DFT results

With LAK on r2SCAN geometries, we obtain for InGaZnO4 (R3m) with B on 11.1% of the Zn sites (1.4×10²¹ cm⁻³) (crystal with Ga and Zn in separate layers, periodic array of neutral dopants, at the undoped r2SCAN lattice, site symmetry m, no spin-orbit coupling) (remark: not checked against measurements; another form is close in energy, and other methods may prefer it) a ratio of doped to pristine band group velocity at the Fermi level, with supercell folding corrected for of 0.98, a band-unfolding weight on the Fermi surface of 94 %, a B-projected weight of the band at E_F of 0.4 % and a projected weight of the undoped band on the atom to be replaced, at the Fermi surface of 0.9 %.

With TASK on r2SCAN geometries, we obtain for Si₃Ge in the P-4m2 structure with 3.12% substitution of Ge by Bi (3.8×10²⁰ cm⁻³) (ordered alloy, periodic array of neutral dopants, at the undoped r2SCAN lattice, no spin-orbit coupling) (remark: not checked against measurements) a ratio of doped to pristine band group velocity at the Fermi level, with supercell folding corrected for of 1.04, a band-unfolding weight on the Fermi surface of 85 %, a Bi-projected weight of the band at E_F of 7.3 % and a projected weight of the undoped band on the atom to be replaced, at the Fermi surface of 1.3 %.

Calculations on selenium-doped SnO₂ (space group P42/mnm) with 4.17% of the tin substituted (1.1×10²¹ dopant atoms/cm³) (periodic array of neutral dopants, at the undoped r2SCAN lattice, no spin-orbit coupling) with TASK on r2SCAN geometries (remark: not checked against measurements) yield a CB group velocity divided by that of the pristine host, corrected for supercell folding and taken at the level one electron per impurity atom would reach of 0.90, a Bloch spectral weight of the unfolded CB where E_F would lie if each dopant donated one electron of 86 %, a projection of the conduction band onto Se atoms at the Fermi energy for one electron per dopant atom of 3.1 % and a replaced-atom character of the undoped conduction band at the energy corresponding to a filling of one electron per dopant of 2.3 %.

Calculations on InAs (F-43m) with Cl replacing 3.12% of the As atoms (5.6×10²⁰ cm⁻³) (periodic array of neutral dopants, at the undoped r2SCAN+rVV10 lattice, site symmetry mm2, no spin-orbit coupling) with TASK on r2SCAN geometries (remark: not checked against measurements; the host is distorted throughout the cell) yield a CB group velocity divided by that of the pristine host, corrected for supercell folding and taken at the level one electron per impurity atom would reach of 0.79, a Bloch spectral weight of the unfolded CB where E_F would lie if each dopant donated one electron of 70 %, a projection of the conduction band onto Cl atoms at the Fermi energy for one electron per dopant atom of 0.4 % and a replaced-atom character of the undoped conduction band at the energy corresponding to a filling of one electron per dopant of 1.2 %.

Calculations on Zr-substituted anatase TiO₂ (I41/amd) ([Zr] = 1.8×10²¹ cm⁻³, 6.25% of Ti sites) (periodic array of neutral dopants, at the undoped r2SCAN lattice, no spin-orbit coupling) with LAK on r2SCAN geometries (remark: not checked against measurements) yield a CB group velocity divided by that of the pristine host, corrected for supercell folding and taken at the level one electron per impurity atom would reach of 1.02, a Bloch spectral weight of the unfolded CB where E_F would lie if each dopant donated one electron of 93 %, a projection of the conduction band onto Zr atoms at the Fermi energy for one electron per dopant atom of 0.6 % and a replaced-atom character of the undoped conduction band at the energy corresponding to a filling of one electron per dopant of 6.0 %.

Calculations on rhombohedral InGaZnO₄ (R3m) with Sb substituting for 25% of the Ga (3.1×10²¹ dopants per cm³) (crystal with Ga and Zn in separate layers, periodic array of neutral dopants, at the undoped r2SCAN lattice, site symmetry m, no spin-orbit coupling) with TASK on r2SCAN geometries (remark: not checked against measurements) yield a CB group velocity divided by that of the pristine host, corrected for supercell folding and taken at the level one electron per impurity atom would reach of 0.93, a Bloch spectral weight of the unfolded CB where E_F would lie if each dopant donated one electron of 55 %, a projection of the conduction band onto Sb atoms at the Fermi energy for one electron per dopant atom of 8.0 % and a replaced-atom character of the undoped conduction band at the energy corresponding to a filling of one electron per dopant of 4.8 %.

With LAK on r2SCAN geometries, we obtain for CdS:Al (wurtzite, P6₃mc) with Al replacing 1.39% of the Cd atoms (2.8×10²⁰ cm⁻³) (periodic array of neutral dopants, at the undoped r2SCAN+rVV10 lattice, no spin-orbit coupling) (remark: not checked against measurements) a ratio of doped to pristine band group velocity at the Fermi level, with supercell folding corrected for of 1, a band-unfolding weight on the Fermi surface of 98 %, an Al-projected weight of the band at E_F of 0.5 % and a projected weight of the undoped band on the atom to be replaced, at the Fermi surface of 0.7 %.

Calculations on AlAs (F-43m) with Be replacing 1.56% of the Al atoms (3.4×10²⁰ cm⁻³) (periodic array of neutral dopants, at the undoped r2SCAN lattice, no spin-orbit coupling) with TASK on r2SCAN geometries (remark: not checked against measurements) yield a ratio of doped to pristine band group velocity at the Fermi level, with supercell folding corrected for of 0.97, a band-unfolding weight on the Fermi surface of 94 %, a Be-projected weight of the band at E_F of 0.8 % and a projected weight of the undoped band on the atom to be replaced, at the Fermi surface of 0.2 %.

Calculations on MoS₂ (2H polytype, P63/mmc) containing 7.7×10²⁰ N atoms per cm³ on 2.08% of its S lattice sites (bulk layered crystal, periodic array of neutral dopants, at the undoped r2SCAN+rVV10 lattice, no spin-orbit coupling) with HSE06 on r2SCAN+rVV10 geometries (remark: not checked against measurements; its carriers are neither clearly free nor bound) yield a band velocity relative to the undoped band's, corrected for the dopant array's band folding, valence band, at the level one hole per dopant would reach of 0.90, an unfolded VB spectral weight retention at the one-hole-per-dopant level of 50 %, a N share of the valence band at the Fermi level for one hole per dopant of 12 % and a share of the band on the replaced atom before doping, valence band, at the level that one hole per dopant would reach of 0.7 %.

With TASK on r2SCAN geometries, we obtain for GaSb (F-43m) at 6.25% S occupancy of the Sb site (1.1×10²¹ S atoms per cm³) (periodic array of neutral dopants, at the undoped r2SCAN+rVV10 lattice, no spin-orbit coupling) (remark: not checked against measurements; the band is ill-defined at some k-points; the mass is rough, as the band is strongly mixed) a ratio of doped to pristine band group velocity at the Fermi level, with supercell folding corrected for of 0.89.

With r²SCAN, we obtain for 3C-SiC (F-43m) with Zn on 1.56% of the C sites (7.6×10²⁰ cm⁻³) (periodic array of neutral dopants, at the undoped r2SCAN lattice, no spin-orbit coupling) (remark: not checked against measurements) a band velocity relative to the undoped band's, corrected for the dopant array's band folding, valence band, at the level one hole per dopant would reach of 0.88, an unfolded VB spectral weight retention at the one-hole-per-dopant level of 83 %, a Zn share of the valence band at the Fermi level for one hole per dopant of 0.5 % and a share of the band on the replaced atom before doping, valence band, at the level that one hole per dopant would reach of 1.1 %.

Calculations on the P6₃mc phase of GaN with 1.39% of its nitrogen atoms replaced by tin (6.1×10²⁰ cm⁻³) (periodic array of neutral dopants, at the undoped r2SCAN lattice, no spin-orbit coupling) with r²SCAN (remark: not checked against measurements) yield a band velocity relative to the undoped band's, corrected for the dopant array's band folding, valence band, at the level one hole per dopant would reach of 0.97, an unfolded VB spectral weight retention at the one-hole-per-dopant level of 72 %, a Sn share of the valence band at the Fermi level for one hole per dopant of 0.2 % and a share of the band on the replaced atom before doping, valence band, at the level that one hole per dopant would reach of 1.1 %.

Calculations on vanadium-doped germanium (Fd-3m) with a substitutional dopant concentration of 3.4×10²⁰ cm⁻³ (0.781 at.%) (periodic array of neutral dopants, at the undoped r2SCAN lattice, no spin-orbit coupling, conduction band edge taken at L) with r²SCAN (remark: not checked against measurements) yield a ratio of doped to pristine band group velocity at the Fermi level, with supercell folding corrected for of 0.87, a band-unfolding weight on the Fermi surface of 91 %, a V-projected weight of the band at E_F of 6.3 % and a projected weight of the undoped band on the atom to be replaced, at the Fermi surface of 0.8 %.

With HSE06 on r2SCAN geometries, we obtain for BAs (F-43m) with Te on 3.12% of the As sites (1.1×10²¹ cm⁻³) (periodic array of neutral dopants, at the undoped r2SCAN lattice, no spin-orbit coupling) (remark: not checked against measurements) a ratio of doped to pristine band group velocity at the Fermi level, with supercell folding corrected for of 0.99, a band-unfolding weight on the Fermi surface of 96 %, a Te-projected weight of the band at E_F of 7.1 % and a projected weight of the undoped band on the atom to be replaced, at the Fermi surface of 1.7 %.